According to r²SCAN with HSE06 band edges, interstitial Si in InAl7N8 (Cm) (an ordered alloy) (remark: a lower state may be missing) has a ZPL for capture of a valence-band hole (initial charge state 0) of 3.03 eV, a relaxation energy E_rel (hole capture, initial charge 0) of 0.61 eV, a ⟨ħω⟩ (h⁺ capture, initial q = 0) of 79 meV, a Huang–Rhys factor (lower bound) for hole capture in the 0 charge state of 7.7, a classical barrier height E_b for nonradiative h⁺ capture at q = 0 of 2.38 eV and an emission FWHM at 300 K for hole capture in charge state 0 of 0.54 eV.
At the r²SCAN with HSE06 band edges level, Pd on Dy's site in Dy2O3 (Ia-3) (on the 8a site with 6 O neighbours at a mean 2.28 Å) shows a ZPL (e⁻ capture at q = 0) of 2.78 eV, a relaxation energy for electron capture in charge state 0 of 1.31 eV, a mean phonon energy of the q → q − 1 electron-capture transition with q = 0 of 58 meV, a lower-bound Huang-Rhys factor for capture of an electron by the defect with charge 0 of 22.5, a classical electron capture barrier for charge state 0 of 0.41 eV and an emission linewidth at 300 K for electron capture by the 0 charge state of 0.72 eV.
According to r²SCAN+rVV10 with HSE06 band edges + a polaron self-interaction correction, As_{Cd} in cubic cadmium(II) telluride has a ZPL for capture of a valence-band hole (initial charge state 0) of 1.10 eV, a relaxation energy E_rel (hole capture, initial charge 0) of 0.66 eV, a ⟨ħω⟩ (h⁺ capture, initial q = 0) of 11 meV, a Huang–Rhys factor (lower bound) for hole capture in the 0 charge state of 60.3 and a classical barrier height E_b for nonradiative h⁺ capture at q = 0 of 0.07 eV.
According to HSE06, Ce_{Al} in ordered Ga0.125Al0.875N (Cm) (ordered alloy, Wyckoff position 4b, coordinated by 4 N at an average distance of 1.89 Å) (remark: not checked against measurements) has a ZPL (e⁻ capture at q = +1) of 2.67 eV, a relaxation energy for electron capture in charge state +1 of 0.72 eV, a mean phonon energy of the q → q − 1 electron-capture transition with q = +1 of 90 meV, a lower-bound Huang-Rhys factor for capture of an electron by the defect with charge +1 of 8.0, a classical electron capture barrier for charge state +1 of 1.33 eV and a PL peak position for radiative electron capture by the +1 charge state of 1.95 eV.
According to DD-RSH-CAM, Sc_{Ge} in alpha-quartz germanium(IV) oxide (remark: this method missed its lab check on levels) has a ZPL (e⁻ capture at q = 0) of 4.83 eV, a relaxation energy for electron capture in charge state 0 of 1.62 eV, a mean phonon energy of the q → q − 1 electron-capture transition with q = 0 of 63 meV, a lower-bound Huang-Rhys factor for capture of an electron by the defect with charge 0 of 25.9, a classical electron capture barrier for charge state 0 of 1.59 eV and a PL peak position for radiative electron capture by the 0 charge state of 3.21 eV.
According to DD-RSH-CAM, Sc_{Zn} in ordered Mg0.5Zn0.5Se (P-4m2) (alloy with ordered site occupancies) (remark: this method missed its lab check on levels) has a ZPL for capture of a valence-band hole (initial charge state 0) of 3.27 eV, a relaxation energy E_rel (hole capture, initial charge 0) of 0.33 eV, a ⟨ħω⟩ (h⁺ capture, initial q = 0) of 30 meV, a Huang–Rhys factor (lower bound) for hole capture in the 0 charge state of 11.0, a classical barrier height E_b for nonradiative h⁺ capture at q = 0 of 6.48 eV and an emission maximum assuming radiative hole capture by a center of charge 0 of 2.94 eV.
According to DD-RSH-CAM, Sb_{Mg} in ordered Mg0.25Zn0.75Se (P-43m) (alloy with ordered site occupancies) has a ZPL (e⁻ capture at q = +2) of 2.40 eV, a relaxation energy for electron capture in charge state +2 of 0.38 eV, a mean phonon energy of the q → q − 1 electron-capture transition with q = +2 of 25 meV, a lower-bound Huang-Rhys factor for capture of an electron by the defect with charge +2 of 15.3, a classical electron capture barrier for charge state +2 of 2.68 eV and a PL peak position for radiative electron capture by the +2 charge state of 2.02 eV.